When a Pd(i) center in cubic diamond (carbon) (μi = μi(pure element) for every species) is calculated with HSE06 hybrid DFT (remark: a lower state may be missing; a hybrid suits this metal reservoir poorly; not checked against measurements), the formation energy at the VBM for charge state +2 is 19.79 eV. We ran HSE06 hybrid DFT on a Ta(i) center in YAG (yttrium aluminum garnet) (μi = μi(pure element) for every species) (remark: a lower state may be missing; a hybrid suits this metal reservoir poorly; not checked against measurements) and found that its formation energy at the VBM for charge state -1 is 16.52 eV. We ran r2SCAN with HSE06 band edges on an Ir(Si) center in α-trisilicon tetranitride (space group P31c, No. 159) (6c site, 4 N neighbors, mean distance 1.74 Å, chemical potentials giving the lowest formation energy: Δμ(Ir) = -0.07 eV, Δμ(Si) = -1.6 eV (elemental references)) (remark: not checked against measurements) and found that its formation energy at the VBM for charge state +1 is 3.54 eV, its formation energy at the VBM for charge state 0 is 5.85 eV, its formation energy at the VBM for charge state -1 is 9.24 eV, its formation energy at the VBM for charge state -2 is 13.57 eV and its midgap formation energy is 5.85 eV. We ran r2SCAN with HSE06 band edges on an Au(Ga) center in ZB gallium(III) arsenide (at the chemical-potential limit giving the lowest formation energy, Δμ(Au) = 0 eV, Δμ(Ga) = -0.83 eV (elemental references)) (remark: not checked against measurements) and found that its formation energy at the VBM for charge state -1 is 1.96 eV, its formation energy at the VBM for charge state -2 is 2.84 eV and its midgap formation energy is 1.28 eV. We ran r2SCAN with HSE06 band edges on W on Al's site in zinc-blende AlAs (space group F-43m) (in the growth that favours it most, with chemical potentials relative to the elements of 0 eV for W and -1.09 eV for Al) (remark: the defect may not keep this charge in a larger cell; not checked against measurements) and found that its formation energy at the VBM for charge state -2 is 7.96 eV. When an In(Al) center in Al3YN4 (space group Cm, No. 8) (ordered alloy structure, 2a position with 4 bonds to N averaging 1.96 Å in the host, growth conditions minimizing the defect formation energy, μ − μ(element) = 0 eV for In and -2.23 eV for Al) is calculated with r2SCAN with HSE06 band edges (remark: a lower state may be missing; the host itself is unstable; the chemical potentials are unsure; not checked against measurements), the formation energy at the VBM for charge state 0 is 0.22 eV, the formation energy at the VBM for charge state -1 is 4.07 eV, the formation energy at the VBM for charge state -2 is 7.43 eV, the formation energy at the VBM for charge state -3 is 11.74 eV and the midgap formation energy is 0.22 eV. When a Ta(i) center in cubic yttrium(III) oxide (under the most favourable growth conditions for the dopant, Δμ_Ta = 0 eV relative to the elemental phase) is calculated with r2SCAN with HSE06 band edges (remark: a lower state may be missing; not checked against measurements), the formation energy at the VBM for charge state +2 is -2.31 eV, the formation energy at the VBM for charge state +1 is 1.88 eV, the formation energy at the VBM for charge state 0 is 6.38 eV and the formation energy at the VBM for charge state -1 is 11.40 eV. When an Au(i) center in bixbyite indium sesquioxide (under the most favourable growth conditions for the dopant, Δμ_Au = 0 eV relative to the elemental phase) is calculated with r2SCAN with HSE06 band edges (remark: a lower state may be missing; an unsure finite-size correction; not checked against measurements), the formation energy at the VBM for charge state +4 is -0.17 eV and the formation energy at the VBM for charge state +3 is 0.26 eV. We ran r2SCAN with HSE06 band edges on a Sn(Al) center in zinc-blende aluminium phosphide (space group F-43m, No. 216) (at the chemical-potential limit giving the lowest formation energy, Δμ(Sn) = 0 eV, Δμ(Al) = -1.39 eV (elemental references)) (remark: not checked against measurements) and found that its formation energy at the VBM for charge state +1 is -1.20 eV, its formation energy at the VBM for charge state -1 is 3.82 eV and its midgap formation energy is -0.06 eV. When Sr on Zr's site in monoclinic ZrO2 (space group P21/c) (in the growth that favours it most, with chemical potentials relative to the elements of -5.67 eV for Sr and -9.04 eV for Zr) is calculated with r2SCAN with HSE06 band edges + a polaron self-interaction correction (remark: not checked against measurements), the formation energy at the VBM for charge state -1 is 5.37 eV. When a Ga(In) center in wurtzite indium(III) nitride (at chemical potentials of -1.1 eV (Ga) and 0 eV (In) with respect to the elemental reference phases) is calculated with r2SCAN with HSE06 band edges (remark: an unsure finite-size correction; not checked against measurements), the formation energy at the VBM for charge state 0 is 0.32 eV and the midgap formation energy is 0.32 eV. When a Sr(Ti) center in rutile titania (at the chemical-potential limit giving the lowest formation energy, Δμ(Sr) = -6.2 eV, Δμ(Ti) = -7.76 eV (elemental references)) is calculated with r2SCAN with HSE06 band edges + a polaron self-interaction correction (remark: not converged with the cell's size; not checked against measurements), the formation energy at the VBM for charge state -1 is 6.48 eV. We ran r2SCAN with HSE06 band edges on a W(i) center in B-tantalum(V) oxide (under the most favourable growth conditions for the dopant, Δμ_W = 0 eV relative to the elemental phase) (remark: a lower state may be missing; an unsure finite-size correction; not checked against measurements) and found that its formation energy at the VBM for charge state +6 is -16.16 eV, its formation energy at the VBM for charge state +5 is -13.57 eV, its formation energy at the VBM for charge state +4 is -10.71 eV and its midgap formation energy is -1.94 eV. When a Hf(Ge) center in diamond-cubic germanium (at the chemical-potential limit giving the lowest formation energy, Δμ(Hf) = -1.44 eV, Δμ(Ge) = 0 eV (elemental references)) is calculated with r2SCAN with HSE06 band edges (remark: an unsure finite-size correction; the defect may not keep this charge in a larger cell; not checked against measurements), the formation energy at the VBM for charge state -2 is 5.17 eV and the formation energy at the VBM for charge state -3 is 6.31 eV. When an Al(i) center in ferroelectric lithium metatantalate (under the most favourable growth conditions for the dopant, Δμ_Al = -1.71 eV relative to the elemental phase) is calculated with r2SCAN with HSE06 band edges (remark: a lower state may be missing; the guest may have taken a host atom's site; not checked against measurements), the formation energy at the VBM for charge state +3 is -11.27 eV and the midgap formation energy is -3.12 eV. When a S(O) center in β-gallia (space group C2/m, No. 12) (Wyckoff 4i, first shell of 3 Ga, mean neighbour distance 1.91 Å, at the chemical-potential limit most favourable to the defect (S: 0 eV, O: -2.13 eV, zero = pure element)) is calculated with r2SCAN with HSE06 band edges (remark: an unsure finite-size correction; not checked against measurements), the formation energy at the VBM for charge state +6 is -6.57 eV, the formation energy at the VBM for charge state +4 is -3.89 eV and the formation energy at the VBM for charge state +3 is -2.37 eV.